First-principles data

When Li2NaP2 (I4/mmm) is calculated with r2SCAN meta-GGA, the highest vibration at Γ, without the longitudinal shift is 517 cm⁻¹, the lowest optical vibration is 159 cm⁻¹ and the root-mean-square frequency of the vibrations is 286 cm⁻¹. We ran r2SCAN+rVV10 on Cu2K2Te5 (Cmcm) and found that its highest vibration at Γ, without the longitudinal shift is 180 cm⁻¹, its lowest optical vibration is 34 cm⁻¹ and its frequency of K in step with its own copies is 109 cm⁻¹.